Computed values

compound & system & theory & remark & +2/+1 trap level above the valence band edge of 4H-SiC [eV] \\
\hline
P substituting for C, plus added H, near the SiO$_2$/4H-SiC(11$\bar{2}$0) interface & 2.1 Å into the 4H-SiC from interface 1 & TASK & one site in one model; a metastable level in HSE06; includes a wider rearrangement of the stack; its depth differs with its charge; the same calculation in HSE06 missed its lab check & 1.02 \\